DFT results

| Crystal | Symmetry | Functional | Result |
|---|---|---|---|
| tetragonal ordered Cd$_{0.5}$Zn$_{0.5}$Te | I$\bar{4}$2d | r²SCANh | computed least direct gap 1.94 eV; density 5.68 g/cm³; energy above competing phases 5 meV/atom |
| monoclinic Li$_{4}$AlSbO$_{6}$ | C2 | HSE | computed least direct gap 6.20 eV |
| hexagonal AlS | P6$_{3}$/mmc | HSE | computed least direct gap 3.16 eV |
| Ba4CaSnSi8B4O28 | Fmm2 | PBE0 | computed least direct gap 5.41 eV; density 3.78 g/cm³; energy above competing phases 22 meV/atom |
| Cs3As2Cl9 | P-3m1 | HSE | computed least direct gap 3.20 eV |
| monoclinic SrSb$_{2}$O$_{4}$ | C2/m | HSE | computed least direct gap 4.23 eV |
| Li3Ga(BO3)2 | P-1 | HSE | computed least direct gap 6.36 eV |
| tetragonal Cd$_{2}$SbBr | I$\bar{4}$2d | HSE06+D3 | computed least direct gap 1.34 eV; computed band gap with spin-orbit coupling 1.18 eV; density 5.33 g/cm³; energy above competing phases 116 meV/atom |
| sulvanite Cu$_{3}$NbTe$_{4}$ | - | r²SCANh | computed least direct gap 2.09 eV; density 6.19 g/cm³; energy above competing phases -105 meV/atom |
| rhombohedral Bi$_{3}$InSe$_{6}$ | R3m | HSE | computed least direct gap 0.97 eV |
| rhombohedral LiSbTeO$_{6}$ | R3 | HSE | computed least direct gap 3.24 eV; computed band gap with spin-orbit coupling 3.22 eV |
| orthorhombic Cu$_{3}$TaSe$_{2}$S$_{2}$ | Cmm2 | HSEsol | computed least direct gap 3.19 eV; computed band gap with spin-orbit coupling 2.57 eV; density 5.72 g/cm³; energy above competing phases -2 meV/atom |